Simulation summary

formula  symmetry  system  method  remark  result
initially clean w-ZnO(10-10) with 8.9 nm⁻² O exchanged for S  -  surface area of 1.34 nm² per cell  r2SCAN+rVV10  a rebuilt layer, which a real surface needn't reach  E_VBM − E_vac for the upper half of the slab -6.31 eV; LUMO energy of the top half of the slab with respect to the vacuum level -4.11 eV
OH-terminated amorphous HfO2 (6.7 OH nm⁻²)  -  reaction OH* + imidazole → N2C3H3* + H2O, at a gas pressure of 10 Pa, in a 1.19 nm² simulation cell  transition-state theory on rev-vdW-DF2//r2SCAN+rVV10  this method missed its lab check on sticking probabilities; one patch of a glass that a learned potential made; with estimated vibrations  log10 of the rate constant from the adsorbed state in s⁻¹ at 250 °C 7.1
SbF3 (solid)  -  molecular crystal, space group Ama2, 2 formula units per primitive cell  rev-vdW-DF2  this method missed its lab check on differences between like compounds; the crystal's bond lengths may be wrong, to judge by measurements  zero-point energy change on sublimation -1.2 kJ/mol
ceria (ceric oxide)  Fm-3m  chlorine interstitial  hybrid DFT (HSE06)  a lower state may be missing; r2SCAN misplaces the host's 4f levels; an unsure finite-size correction; the host's gap may be too narrow; this method missed its lab check  charge-state transition level (3+/5+) referenced to the VBM 0.76 eV; charge-state transition level (3+/5+) under the CBM 2.87 eV